formula	space group	theory	formation energy with respect to competing phases [meV atom⁻¹]
Ba3SiO3	Cmcm	r²SCAN	14
(PCl3)(BrCl)	Cm	r2SCAN+D4	127
RbCoMn3O8	Cm	r2SCAN+rVV10	-31
Na3LaBi2	P-3m1	r2SCAN+rVV10	33
Lu2TaO4(AsO4)	I-4	r²SCAN	5
(SCl2)(POCl3)	P-1	r2SCAN+D4	38
KOH·2H2O	P4mm	r2SCAN+rVV10	-5
Li3Mn2SnAs	P4mm	r²SCAN	22